Computed values

compound  symmetry  case  method  result
CdIr3  Imm2  -  HSE12  DOS near E_F (about ±0.4 eV) 0.432 states/eV per atom
Al3BP3As  #25  (001)-plane biaxial strain: +0.5%  GFN1-xTB (tight binding)  ΔE vs. the undeformed cell 0.348 meV atom⁻¹; average in-plane stress (σ_xx + σ_yy)/2 (tensile > 0) 0.581 GPa
Ti2ZnGa  #123  -  RPA@r²SCAN  E_form -0.4 eV per atom
AlGaSSe2  #160  -  r²SCAN+D3(BJ)  E_form -0.9 eV per atom
Cd2Be2SeTe3  P3m1  -  DFT (PBEsol)  orientationally averaged effective hole mass (harmonic average) 0.254 m_e
Hf2Ge  #140  -1% [110] uniaxial strain  DFT (LDA)  average volume per atom 18 Å³/atom
ordered Cd0.5Hg0.5BeTe2  #156  -  DFT (r2SCAN)  average volume per atom 29 Å³/atom
HgSc2Se2Te2  #5  -  hybrid DFT (HSE06)  calculated band gap 1.7 eV